Calculated properties

crystal; system; method; remark; result
free-standing ZrO2 slab (parent phase: monoclinic P21/c, orientation: (-111), cation layers: 6); with 2 H2O taken up on each face, doped with 1 Ti for Zr per 44 Å² cell, dopants in the second cation layer; one-shot HSE06 on r²SCAN+rVV10 orbitals and geometries; not checked against measurements; E_sol (from rutile TiO2, releasing m-ZrO2) 0.448 eV per Ti
free-standing (010) slab of polar orthorhombic (Pca21) Hf0.5Zr0.5O2 with 6 cation layers; polar axis c, Hf and Zr in alternate planes, 2×1 cell, bare, doped with 1 Ti for Hf per 53 Å² cell, dopants in the second cation layer; PBEsol on r²SCAN+rVV10 geometries; not checked against measurements; "E_sol (from rutile TiO2, releasing m-HfO2) -0.306 eV per Ti; E_vac offset change vs. undoped film (dopant-side face − far face) -0.16 eV"